Simulation summary

r2SCAN on HSE06 geometries run on 4H-SiC, titanium substitutional on silicon, 4H polytype, charge -1, spin 1/2, on the quasi-cubic site of Si, about C1 symmetry, nucleus: Si with 4 C at 1.83 to 1.90 Å, 3.13 Å from the atom with the most spin (remark: not fully relaxed; sensitive to the k-mesh; rough, as it's sensitive to the k-mesh; the isotropic part lacks core polarization) finished: isotropic hyperfine interaction with the ²⁹Si nucleus = -37.9 MHz, ²⁹Si anisotropic hyperfine parameter b (with A∥ = a + 2b) = -1.24 MHz
RPBE//r2SCAN+rVV10 run on clean α-Al2O3(0001) surface, etch step (*Br)2(*O)3AlBr → the surface without it + AlBr3(g) (AlBr3 leaving; once the site has reacted with 3 HBr), simulation cell of 1.37 nm² (remark: not checked against measurements; other bonds change too) finished: ΔEr (final state: separated products) = 4.17 eV
HSE06//r2SCAN+rVV10 run on β-Si3N4(10-10) (clean starting surface, Cl(ads) surface density 9.1 nm⁻²), surface area of 1.32 nm² per cell (remark: a rebuilt layer, which a real surface needn't reach) finished: VBM of the upper half of the slab vs. vacuum = -6.23 eV, local LUMO energy in the slab's upper half (vacuum level as zero) = -2.16 eV
HSE06 on r2SCAN geometries run on amorphous InGaZnO4 (cooled at 3 K/ps), O atom (bonded to 1 In, 1 Ga and 1 Zn at 1.80 to 2.10 Å), defect-free, quenched sample 7 (remark: such values missed their lab check; a learned potential made the glass) finished: ¹⁷O quadrupole coupling constant (C_Q) = 5.80 MHz
HSE06 run on monoclinic P21/c Hf0.5Zr0.5O2 co-doped with Al (6.25%) and W (3.12%) on the cation sublattice, fully relaxed, single Zr15Hf14Al2WO64 SQS (remark: not checked against measurements) finished: average ion-clamped dielectric constant ε∞ = 4.38
optB88-vdW//r2SCAN+rVV10 run on bare Mo(110), reaction TaCl5 → TaCl4* + Cl* at a full inhibitor layer of butanethiol (bound by BuSH → C4H9S* + ½ H2; 5.9 per nm²), less one molecule per cell,, 1.54 nm² cell (remark: not checked against measurements) finished: reaction energy with the products still adsorbed, referenced to the separated reactants = -0.16 eV
transition-state theory on r2SCAN-D4//PBE0-D3(BJ) with Lindemann falloff run on the gas-phase reaction Al(N(CH3)2)3 → AlH(N(CH3)2)2 + CH3NCH2 (remark: the same calculation in ωB97M-V missed its lab check on main-group rates; the saddle lies below the separated products) finished: log10 k(T, p) in s⁻¹ for T = 300 °C, p = 100 Pa, bath gas N2 = -1.4
harmonic transition-state theory on rev-vdW-DF2 run on dissociation of adsorbed Ta(HI)(NH)I2 to adsorbed Ta(NH)I2 and HI on N-terminated ε-TaN(10-11) (remark: this method missed its lab check on barriers; only an estimate, as no saddle converged) finished: log10 of the rate constant of the forward reaction in s⁻¹ at 200 °C = 10.9, log10 of the rate constant of the forward reaction in s⁻¹ at 300 °C = 11.2, log10 of the rate constant of the forward reaction in s⁻¹ at 400 °C = 11.4, log10 of the reverse rate constant in s⁻¹ at 300 °C, per site at unit coverages = 3.5